zinc-blende ZnS(110) with one H$_2$S per top-layer Zn, one third dissociated to SH + H, Ti atom (in Cl3Ti; bonded to 3 Cl, and to S of the surface) of the adsorbed product of the step S-H* + TiCl4 → S-TiCl3* + HCl, 0.82 nm⁻² coverage by r²SCAN+rVV10 (remark: the surface is metastable, as it has a lower form; the product may have lower forms) → length of the shortest titanium–chlorine bond 2.18 Å, max. Ti-Cl bond distance 2.22 Å, distance from adsorbate Ti to the bonded surface S atom 2.20 Å, height relative to the topmost heavy atom of the surface before adsorption 1.7 Å